DFT results

- monoclinic BiSb7Te3Se3 (Cm, #8): PBE energy of mixing from Bi8Te3Se3 and Sb8Te3Se3 in the C2/m structure 10.48 meV/atom